DFT results

Q: What does HSE06 give for scheelite ThGeO4(001) (terminated by 2 O, with ThGe beneath, from the bulk band edges)?
A: The electron affinity is 2.06 eV.